rev-vdW-DF2 gives the elementary step Al(N(CH3)2)F* → N(CH3)2* + AlF* over NiAl(110) (Al/Ni-terminated) (remark: this method puts whole depositions too far uphill) a ΔE of reaction with adsorbates at infinite separation of 0.87 eV.
HSE06 gives the copper interstitial in m-HfO2 (charge 0, spin 1/2, about C1 symmetry, nucleus: O with 4 Hf at 2.12 to 2.30 Å, 2.86 Å from the atom with the most spin) (remark: this charge is never the stable one) a site-projected net spin of p character (PAW sphere) of 0.032 electrons.
PBE0-D3(BJ)/SMD//B3LYP-D4 predicts that hydrolysis of the Ge–Si bond in the SiGe cluster model Ge(SiH3)2F-SiH3 by H2O in aqueous solution (neat H₂O, associative path, 3 added explicit H₂O) (remark: this method missed its lab check) has a complexation free energy at 25 °C (reactant complex minus separated reactants) of 16.1 kJ mol⁻¹, a G_rel of the second TS (Ge–Si bond rupture with 2 H transfers, 25 °C, isolated reactants = 0) of 160.3 kJ mol⁻¹ and a Gibbs free energy of the product complex relative to the separated reactants at 25 °C of 14.7 kJ mol⁻¹.
r²SCAN+rVV10 predicts that wurtzite ZnO with Mg on 41.7% of the cation sites (stress-free, one quasi-random Zn28Mg20O48 cell) (remark: not checked against measurements) has an a lattice parameter of 3.243 Å and a unit-cell edge c of 5.144 Å.
ωB97M-V//ωB97X-D3(BJ) gives the dissociation of TaO(OH)3⁺ into TaO(OH)2⁺ and OH in the gas phase (remark: not checked against measurements) a dissociation energy (T = 0 K) of 3.24 eV.
r²SCAN+rVV10 predicts that SiH2Cl2 adsorbed on bare Mo(110) (coverage 0.89 per nm², reacted: split into SiH2 (on Mo) and 2 × Cl (on Mo), 2 Si-Cl bonds opened) (remark: this method missed its lab check; other products may be lower) has an adsorption energy of the reacted state relative to the gas-phase molecule (negative if exothermic) of -4.74 eV.
r²SCAN predicts that Si-doped wurtzite GaN with Si on 12.5% of cation sites and charge-compensating vacancies on 4.17% of cation sites (unstressed single-domain crystal, disorder represented by a single Ga40Si6N48 quasirandom cell) (remark: not checked against measurements) has a C11 of 349 GPa, a C12 of 124 GPa, a C13 of 89 GPa, a C33 of 379 GPa and a C44 of 96 GPa.
r²SCAN+rVV10 predicts that an O atom (bonded to C; accepting an H bond from O) of gaseous acetylacetone (enol) (Hacac) (gas phase, single molecule) has a bond length d(O-C) of 1.25 Å and a hydrogen-bond distance to the H of the donor O–H group of 1.49 Å.
harmonic transition-state theory on rev-vdW-DF2 gives the reaction Ti(CH3CH(CH3)O)3(NH)* → Ti(CH3CH(CH3)OH)(CH3CH(CH3)O)2N* on N/Ti-terminated TiN(100) (remark: this method missed its lab check on barriers; no saddle, and the path may rise further) a log10 kf(200 °C) in s⁻¹ of -4.8, a log10 kf(300 °C) in s⁻¹ of -1.9, a log10 kf(400 °C) in s⁻¹ of 0.2 and a log10 kb(300 °C) in s⁻¹, backward reaction of 11.4.
transition-state theory on rev-vdW-DF2//r²SCAN+rVV10 (no better than guessing on published processes) predicts that the initial uptake of dicarbonyl(methylcyclopentadienyl)(nitrosyl)molybdenum after the inhibitor (dimethylamino)trimethylsilane (100 Pa; a full layer wherever it stays) on bare Mo(110) surface versus an amorphous Si3N4 surface with 4.3 NH2 per nm² and 4.3 NH per nm² (under 10 Pa of precursor) (remark: this method missed its lab check on sticking probabilities; first steps on ideal surfaces, not a film's selectivity; one patch of a glass that a learned potential made; the slab has a lower form; this approach missed its lab check on selectivity; uptake on Mo(110) is rough) has a decadic logarithm of the uptake rate ratio r(Mo(110))/r(Si3N4) at 150 °C of 6.1, a decadic logarithm of the uptake rate ratio r(Mo(110))/r(Si3N4) at 250 °C of 4.9 and a decadic logarithm of the uptake rate ratio r(Mo(110))/r(Si3N4) at 350 °C of 4.0.
unimolecular rate theory on r²SCAN-D4//PBE0-D3(BJ) gives gaseous Ru(cymene)(chd) (10 Pa in 100 Pa of N2, chd: 1,3-cyclohexadiene, cymene: p-cymene) (remark: the same calculation in ωB97M-V missed its lab check on main-group rates; faster routes may be missing) a log10 of the upper limit to the total single-step unimolecular decomposition rate in s⁻¹ at 100 °C of -20.4, a log10 of the upper limit to the total single-step unimolecular decomposition rate in s⁻¹ at 200 °C of -11.9, a log10 of the upper limit to the total single-step unimolecular decomposition rate in s⁻¹ at 300 °C of -6.4, a log10 of the upper limit to the total single-step unimolecular decomposition rate in s⁻¹ at 400 °C of -2.5 and a temperature at which the upper bound on the total single-step unimolecular decomposition rate constant reaches 0.01 s⁻¹ of 415 °C.
rev-vdW-DF2 predicts that the Ga_Ni defect 4.0 Å beneath the Ni/Si-terminated (111) surface of NiSi (cell edges b₀ < a₀ < c₀) (remark: this method missed its lab check on pure metals) has a substitutional formation energy E_f (μ_Ga from gaseous GaH3 minus 3/2 H2, μ_Ni from ferromagnetic solid Ni) of 0.84 eV.
harmonic transition-state theory on r²SCAN+rVV10//rev-vdW-DF2 predicts that the splitting of surface-bound MoOI4 into surface-bound MoI4 and one oxygen adatom on the molybdenum/silicon-terminated (110) face of tetragonal MoSi2 (remark: the same calculation in rev-vdW-DF2 missed its lab check on barriers) has a log10 kf(200 °C) in s⁻¹ of 6.0, a log10 kf(300 °C) in s⁻¹ of 7.1, a log10 kf(400 °C) in s⁻¹ of 7.9, a log10 of the reverse rate coefficient in s⁻¹ per surface site at 300 °C, for unit coverages of the reacting species of -0.3 and a common logarithm of the reaction probability per molecule striking the surface from the gas at 300 °C of 0.0.
a mean-field microkinetic model on rev-vdW-DF2 (worse than guessing on published processes) predicts that thermal atomic layer deposition of Rh on Rh(111) from Rh(acac)(CO)2 and O2, with the metal precursor dosed first (doses: 10 Pa for 2 s then 100 Pa for 10 s, with 5 s purges, acac: acetylacetonate) (remark: this model missed its lab check; depends on steps whose barriers are unknown; the model has no sink for the precursor's carbon, so any that stays limits growth; rests on which adsorbates are assumed to crowd each other; the precursor may go on decomposing, so the real window may end far lower; the film may be impure) has a lower bound of the atomic layer deposition temperature window, scanned over 50–400 °C of 125 °C.
r²SCAN-D4/SMD//B3LYP-D4 predicts that the Si–N bond-breaking reaction of Si(NH2)3-N(SiH3)2 (a cluster representing silicon nitride) with HF and HCl in water (3 extra explicit H2O, [preassociated etchant] = 1 M, associative mechanism) (remark: this method missed its lab check; the change with temperature is unreliable; probably overstates the barrier, as another protonated group would leave first; ωB97M-V's Si-N barriers are far below those from measured etch rates) has a log10(k_Eyring/s⁻¹) per bond at 80 °C with 1 mol/L pre-associated etchant of 1.6.
optB88-vdW on rev-vdW-DF2 geometries gives an ordered monolayer of the carboxylic acid C12H24O2 (R-COOH → RCOO* + ½ H2, R = undecyl) on bare W(110) (remark: not checked against measurements; a small difference, which magnifies errors) a differential reaction energy per molecule from 4.04 to 4.72 molecules/nm² (negative = favorable) of -3.9 eV.
r²SCAN+rVV10 gives barium-doped HfO2, monoclinic P21/c polymorph, 9.38% cation-site substitution, 4.69% of O sites vacant as compensation (fully relaxed, single Hf29Ba3O61 SQS) a Bader charge of Ba (average) of 1.54 e, a Bader charge of Hf (average) of 2.70 e and a Bader charge of O (average) of -1.36 e.
B3LYP-D4/C-PCM predicts that the SiF3-OSiH3 cluster model of SiO2 at the second transition state of silicon–oxygen bond scission by H2F3⁻ in aqueous medium (3 further explicit waters, etchant at 1 mol/L, associative path; at this point: Si-F forms and 3 H transfers) has a Si–O_LG distance (LG: leaving group) of 1.695 Å, a modulus of the imaginary frequency ωi of 46 1/cm, a length of the forming Si–F bond of 2.649 Å and an angle of the bond being formed to the leaving-group bond of 78 deg.
LDA gives a parallel bilayer of PtS2 on GaS midway between AbbA BcA and AbbA CaB stacking (sites lettered from the bottom, anions in capitals, strained to a common lattice) (remark: not checked against measurements) a stacking energy relative to AbbA BcA of 22.10 meV per unit cell, a vertical distance between the nearest atomic planes of adjacent layers of 3.002 Å and an electrostatic potential offset between vacuum plateaus (top minus bottom) of -167.6 mV.
HISS predicts that interstitial C in 4H-SiC (P63mc) (net spin 1 μB at charge +1 and 2 μB at charge 0) (remark: the spin is unsure) has a generalized coordinate change ΔQ, charge states +1/0 of 0.82 amu^½ Å and a largest shift in atomic position between the relaxed +1 and 0 charge states of 0.07 Å.
r²SCAN predicts that a Zn atom (bonded to 4 O; 3.47 Å from the defect) at an O vacancy holding one H (charge -1; as H on metal; the missing O was bonded to 2 Ga and 1 Zn; nearest metals Zn at 1.6 Å, Ga at 1.8 Å, Zn at 3.0 Å, Ga at 3.2 Å and Zn at 3.3 Å) in amorphous ternary oxide containing gallium and zinc in a mole ratio of 1 to 2 (remark: such values missed their lab check; a learned potential made the glass; metals trap two of the electrons, and in HSE06 such forms are almost never as stable as charge +1) has a zinc-67 quadrupolar coupling C_Q of 14.0 MHz and a ηQ of 0.82.
DD-r²SCAN predicts that the arsenic interstitial in alpha-CaF2 (in the lowest-energy configuration along its migration path) (remark: a rival form or path lies close; not checked against measurements) has a defect relaxation volume in charge state -1 at EF = E_VBM of 37.3 Å^3 and a relaxation volume ΔV_rel of the -1 charge state, Fermi energy at the conduction band edge of 26.0 Å^3.
HSE06 on r²SCAN geometries gives a Zn atom (bonded to 4 O; 1.80 Å from the defect) at an O vacancy (charge +2; the missing O was bonded to 2 Ga and 1 Zn; nearest metals Zn at 1.8 Å, Ga at 2.2 Å, Ga at 2.3 Å, Zn at 2.9 Å and Zn at 3.4 Å) in amorphous InGaZnO4 (a-InGaZnO4) (remark: such values missed their lab check; a learned potential made the glass) a zinc-67 quadrupolar coupling C_Q of -17.7 MHz.
ωB97M-V//PBE0-D3(BJ) predicts that gaseous Ni(acnac)2 (acnac: 4-methylamino-3-penten-2-onato) (remark: a ground state's spin is unsure) has an electronic ground-state spin multiplicity of 3.
r²SCAN gives vacancy-mediated nickel diffusion in TaC (No. 225) (substituting for C, as a complex with a vacant C site) a QB(Ni, TS) from Bader charge analysis of -1.05 e, a μ(Ni) at the transition state of 0.0 μ_B, a V_rel (saddle point) of 10.9 Å^3, a nearest nickel-carbon distance at the transition state of 1.95 Å and a nearest nickel-tantalum distance at the transition state of 2.34 Å.
LAK on r²SCAN geometries predicts that an In atom (with a share of the trapped electrons; neighbours O at 2.11, 2.14, 2.14 and 2.60 Å; nearest metal In at 2.75 Å; 3.91 Å from the defect) at an O vacancy holding one H (charge -1; as H on metal; the missing O was bonded to 4 Ga; nearest metals Ga at 1.7 Å, Ga at 2.0 Å, Ga at 2.2 Å, Ga at 2.2 Å and Ga at 3.3 Å) in amorphous ternary oxide containing indium and gallium in a mole ratio of 1 to 2 (remark: such values missed their lab check, which had only other elements; a learned potential made the glass; it may ionize in a larger cell; metals trap two of the electrons, and in HSE06 such forms are almost never as stable as charge +1) has a ¹¹⁵In NMR quadrupolar coupling parameter C_Q of -225 MHz and a ηQ of 0.65.
ωB97M-V with measured sublimation enthalpies and rev-vdW-DF2's formation energy of the solid gives the reaction Co(iPr-amd)2(g) + 2/3 Si3H8(g) → CoSi2(s) + 2 CH3CCH(g) + 4 CH3CN(g) + C2H4(g) + 23/3 H2(g) (iPr-amd: N,N'-diisopropylacetamidinate) (remark: this method missed its lab check) a heat of reaction at 298 K (ΔH) of 7.28 eV.
scalar-relativistic r²SCAN predicts that a pair of neutral Fe and Ni atoms in vacuum (most stable electronic state found within the spin-unrestricted approach) has a net unpaired electron count at an internuclear distance of 0.8 Å of 2, a net unpaired electron count at an internuclear distance of 0.9 Å of 2, a net unpaired electron count at an internuclear distance of 1 Å of 2, a net unpaired electron count at an internuclear distance of 1.2 Å of 2, a net unpaired electron count at an internuclear distance of 1.3 Å of 4 and a net unpaired electron count at an internuclear distance of 1.4 Å of 4.
rev-vdW-DF2 predicts that a parallel H-MoTe2 bilayer switching from AbA BcB to AbA CaC stacking by interlayer sliding (at 8 GPa vertical pressure, sites listed from the bottom up, capitals for anions) (remark: not checked against measurements; sensitive to the choice of valence shells) has a sliding barrier ΔE of 94.49 meV per unit cell, a barrier height per unit area along the sliding path of 8.792 meV/Å^2 and an ideal interlayer shear strength of 2156 MPa.
PBEsol predicts that non-polar orthorhombic (Pbcn) Hf0.5Zr0.5O2 with Ce on 6.25% of the cation sites (clamped to the polar phase's (001) plane at 0% biaxial strain, in its own lowest orientation, one quasi-random Hf15Zr15Ce2O64 cell) (remark: not checked against measurements) has a shortest cell edge in the pseudocubic setting of 5.061 Å, an intermediate pseudocubic lattice parameter of 5.260 Å and a max(apc, bpc, cpc) of 5.610 Å.
r²SCAN-D4//ωB97X-D3(BJ) gives the gas-phase dissociation PCl2(OEt) → PCl2 + OEt (remark: not checked against measurements; a structure keeps a stray imaginary mode) an energy required to break the bond at T = 0 K of 3.45 eV.
one-shot HSE06 on r²SCAN+rVV10 orbitals and geometries gives a substrate-free ZrO2 film 6 cation layers thick, cut parallel to the (100) plane of the monoclinic P21/c crystal (clean surface, 2×1 supercell) (remark: not checked against measurements) a surface energy (mean of both faces) of 1.6 J m-2 and a total energy relative to the bulk m-phase (P21/c) of 468.5 meV per cation.